Computed values

With PBE0-D3(BJ)//ωB97X-D3(BJ), we obtain for the gas-phase reaction e + Zn(NH2) → NH2⁺ + Zn + 2e (remark: not checked against measurements) a thermochemical threshold energy at 0 K of 12.15 eV.

With r2SCAN-D4//ωB97X-D3(BJ), we obtain for the gas-phase dissociative electron attachment e⁻ + SiF2(OiPr) → SiF2 + OiPr⁻ (remark: not checked against measurements) a thermochemical threshold energy at 0 K of 1.40 eV.

With r2SCAN+rVV10, we obtain for an I atom (bonded to Hf, and to 2 Ir of the surface; one of 2 alike) of intact adsorbed HfI4 on (2×2) phase of fcc-site O on Ir(111) at 1/4 ML coverage (coverage 0.98 per nm²) (remark: partly dissociated, with a bond stretched by over 18%; at best metastable, as a reacted form is lower; a bond of the surface opens) a bond length I-Hf of 2.97 Å, a shortest bond length I-Ir (to the surface) of 2.80 Å, a longest bond length I-Ir (to the surface) of 2.83 Å and a height above the adsorbate-free surface's top heavy atom of 1.4 Å.

Calculations on Mn on Si's site in beta-Si3N4 (P63/m) (net spin 4 μB at charge -1 and 5 μB at charge -2) with DFT-HSE06 (remark: such values missed their lab check) yield an emission width at 0 K (electron capture at charge -1) of 0.63 eV and an emission width at 0 K (hole capture at charge -2) of 0.60 eV.

Calculations on a Cl atom (in CH3Cl2Si; bonded to Si, and to Rh of the surface; one of 2 alike) of reacted SiMeCl3 (split into CH3Cl2Si (on Rh) and Cl (on Rh)) on pristine Rh(111) (coverage 1.01 per nm²) with PBEsol ΔSCF on r2SCAN+rVV10 geometries (remark: not checked against measurements; other products may be lower) yield a core-level Cl 2p3/2 binding-energy shift (relative to Cl bonded to Si in gaseous SiMeCl3, after adding the adsorbate-free surface's work function) of -1.93 eV.

With r2SCAN+rVV10, we obtain for one NH3 molecule in amorphous SiOCN with 11% H (modelled as Si40O40N18C10H14) (at one cell's lowest site, centred 2.4 Å from the nearest atom of the undisturbed glass, closest contact H to O 2.04 Å, at rest) (remark: the glass is a bond-switching model) a harmonic wavenumber of the guest with the glass held still (highest mode) of 3530 cm-1, a harmonic wavenumber of the guest with the glass held still (2nd highest mode) of 3490 cm-1, a harmonic wavenumber of the guest with the glass held still (3rd highest mode) of 3370 cm-1, a harmonic wavenumber of the guest with the glass held still (4th highest mode) of 1630 cm-1, a harmonic wavenumber of the guest with the glass held still (5th highest mode) of 1620 cm-1 and a harmonic wavenumber of the guest with the glass held still (6th highest mode) of 1300 cm-1.

With r2SCAN-D4//ωB97X-D3(BJ), we obtain for the gas-phase dissociative ionization e⁻ + HfCl(OEt) → HfCl + OEt⁺ (rearranged) + 2 e⁻ (remark: not checked against measurements; the spin-orbit correction may lower a closed shell slightly too much) a thermochemical threshold energy at 0 K of 11.71 eV.

With r2SCAN-D4//ωB97X-D3(BJ), we obtain for SiHCl3 + HCl → SiCl4 + H2 (gas-phase protonolysis) (remark: the same calculation in ωB97M-V missed its lab check on activation energies) an activation enthalpy at 298 K (from separated reactants, singlet path) of 154.0 kJ/mol.

With optB88-vdW//rev-vdW-DF2, we obtain for adsorbed SiH3F on Mo(110) (remark: the same calculation in rev-vdW-DF2 missed its lab check on binding energies) a harmonic free energy of adsorption at 10 Pa (200 °C) of -1.13 eV, a harmonic free energy of adsorption at 10 Pa (300 °C) of -0.88 eV and a harmonic free energy of adsorption at 10 Pa (400 °C) of -0.63 eV.

With scalar-relativistic r2SCAN, we obtain for a neutral Ca atom interacting with a neutral Ir atom in vacuum (lowest electronic state found, spin-unrestricted) an expectation value of S² (0.7 Å apart) of 0.75, an expectation value of S² (0.8 Å apart) of 0.75, an expectation value of S² (0.9 Å apart) of 0.75, an expectation value of S² (1 Å apart) of 0.75, an expectation value of S² (1.1 Å apart) of 0.75 and an expectation value of S² (1.2 Å apart) of 0.76.

Calculations on a Ga atom (bonded to 5 O; 2.81 Å from the defect) at interstitial H (charge +1; as a hydroxyl; nearest metals In at 2.6 Å, In at 2.7 Å, In at 2.8 Å, Ga at 2.8 Å and Zn at 2.9 Å) in amorphous InGaZnO4 quenched at 270 K/ps with DFT-r2SCAN (remark: such values missed their lab check; a learned potential made the glass; includes a lasting rearrangement of the glass) yield a quadrupole coupling C_Q of ⁷¹Ga of -26.4 MHz and a field-gradient asymmetry η of 0.34.

With LC-ωPBE-D3(BJ)/SMD//B3LYP-D4, we obtain for OH⁻-induced Si–O bond scission in Si(CH3)2F–OSiH3 (low-k OSG cluster model) in aqueous solution (3 further explicit waters, etchant at 1 mol/L, associative path) (remark: this method missed its lab check) a Gibbs energy of the reactant complex relative to the separated reactants (25 °C) of 40.8 kJ/mol, a Gibbs energy of the first transition state relative to the separated reactants (Si-O forms, 25 °C) of 56.5 kJ/mol, a Gibbs energy of the intermediate relative to the separated reactants (adduct, 25 °C) of 28.4 kJ/mol, a Gibbs energy of the second transition state relative to the separated reactants (Si-O breaks, 25 °C) of 36.5 kJ/mol and a Gibbs energy of the product complex relative to the separated reactants (25 °C) of 0.6 kJ/mol.